DFT results

Task: estimate the PBE result for a NaSnP(11-20) slab (space group P6_3mc) (film thickness 7.7 Å).
Answer: E_vac − E_VBM 3.69 eV

Task: estimate the LDA result for a two-dimensional crystal of MgSnIBr5 (remark: doubtful).
Answer: E_vac − E_VBM 7.04 eV